Task: estimate the r2SCAN meta-GGA result for wurtzite Al0.83Sc0.17N with O on 6.25% of the anion sites and compensating vacancies on 2.08% of the cation sites (stress-free, one quasi-random Al39Sc8N45O3 cell).
Answer: static permittivity perpendicular to c (at fixed strain) 8.44 and static permittivity along c (at fixed strain) 12.16

Q: What does GGA-PBEsol give for Dy-doped wurtzite AlN with Dy on 8.33% of cation sites (stress-free, one quasi-random Al44Dy4N48 cell)?
A: The static permittivity perpendicular to c (at fixed strain) is 8.95 and the static permittivity along c (at fixed strain) is 10.88.

Q: What does HSE06 hybrid DFT give for Zr-doped wurtzite Zn0.67Mg0.33O with Zr on 2.08% of cation sites and charge-compensating vacancies on 2.08% of cation sites (stress-free, one quasi-random Zn30Mg16ZrO48 cell) (remark: not checked against measurements)?
A: The static permittivity perpendicular to c (at fixed strain) is 7.18 and the static permittivity along c (at fixed strain) is 9.20.

Task: estimate the r2SCAN meta-GGA result for Lu-doped wurtzite GaN with Lu on 25% of cation sites (stress-free, one quasi-random Ga36Lu12N48 cell) (remark: not checked against measurements).
Answer: static permittivity perpendicular to c (at fixed strain) 10.34 and static permittivity along c (at fixed strain) 12.40

Q: What does HSE06 hybrid DFT give for wurtzite Al0.67Sc0.33N co-doped with Hf on 2.08% of cation sites and C on 2.08% of anion sites (stress-free, one quasi-random Al31Sc16HfCN47 cell)?
A: The static permittivity perpendicular to c (at fixed strain) is 9.43 and the static permittivity along c (at fixed strain) is 13.70.

Task: estimate the GGA-PBEsol result for w-GaN:Sc with Sc at 41.7% of cation sites, located in every other (0001) cation plane (stress-free, Ga28Sc20N48 cell) (remark: not checked against measurements).
Answer: static permittivity perpendicular to c (at fixed strain) 11.96 and static permittivity along c (at fixed strain) 13.61

Q: What does DFT-LDA give for wurtzite AlN alloyed with Ga and La at 12.5% and 12.5% of the cation sites, respectively (stress-free, one quasi-random Al36Ga6La6N48 cell)?
A: The static permittivity perpendicular to c (at fixed strain) is 11.28 and the static permittivity along c (at fixed strain) is 13.36.

Q: What does r2SCAN meta-GGA give for Lu-doped wurtzite AlN with Lu on 41.7% of cation sites (stress-free, one quasi-random Al28Lu20N48 cell)?
A: The static permittivity perpendicular to c (at fixed strain) is 9.63 and the static permittivity along c (at fixed strain) is 12.50.

Q: What does r2SCAN meta-GGA give for wurtzite GaN alloyed with Li and Ti at 12.5% and 25% of the cation sites, respectively (stress-free, one quasi-random Ga30Ti12Li6N48 cell) (remark: not checked against measurements)?
A: The static permittivity perpendicular to c (at fixed strain) is 11.51 and the static permittivity along c (at fixed strain) is 16.76.

Q: What does DFT-LDA give for wurtzite AlN with Ca on 8.33% of the cation sites and Zr on 8.33% of the cation sites ((0001) film at +3% biaxial strain, one quasi-random Al40Ca4Zr4N48 cell) (remark: not checked against measurements)?
A: The static permittivity perpendicular to c (at fixed strain) is 9.91 and the static permittivity along c (at fixed strain) is 13.25.

Q: What does r2SCAN meta-GGA give for wurtzite AlN alloyed with Li and P at 16.7% and 16.7% of the cation sites, respectively (stress-free, one quasi-random Al32Li8P8N48 cell)?
A: The static permittivity perpendicular to c (at fixed strain) is 10.50 and the static permittivity along c (at fixed strain) is 11.39.

Q: What does HSE06 hybrid DFT give for Ce-doped wurtzite Zn0.67Mg0.33O with Ce on 2.08% of cation sites and charge-compensating vacancies on 2.08% of cation sites (stress-free, one quasi-random Zn30Mg16CeO48 cell) (remark: not checked against measurements)?
A: The static permittivity perpendicular to c (at fixed strain) is 7.91 and the static permittivity along c (at fixed strain) is 8.73.

Task: estimate the GGA-PBEsol result for wurtzite GaN alloyed with Li and Zr at 2.08% and 4.17% of the cation sites, respectively (stress-free, one quasi-random Ga45Zr2LiN48 cell) (remark: not checked against measurements).
Answer: static permittivity perpendicular to c (at fixed strain) 10.53 and static permittivity along c (at fixed strain) 11.96

Task: estimate the DFT-LDA result for wurtzite AlN alloyed with Zn and Ge at 4.17% and 4.17% of the cation sites, respectively (stress-free, one quasi-random Al44Zn2Ge2N48 cell).
Answer: static permittivity perpendicular to c (at fixed strain) 8.25 and static permittivity along c (at fixed strain) 9.70

Q: What does HSE06 hybrid DFT give for B-doped wurtzite AlN with B on 20.8% of cation sites (stress-free, one quasi-random Al38B10N48 cell)?
A: The static permittivity perpendicular to c (at fixed strain) is 8.57 and the static permittivity along c (at fixed strain) is 10.17.

Q: What does HSE06 hybrid DFT give for wurtzite GaN with Be on 12.5% of the cation sites and compensating vacancies on 4.17% of the N sites (stress-free, one quasi-random Ga42Be6N46 cell) (remark: not checked against measurements)?
A: The static permittivity perpendicular to c (at fixed strain) is 8.94 and the static permittivity along c (at fixed strain) is 9.90.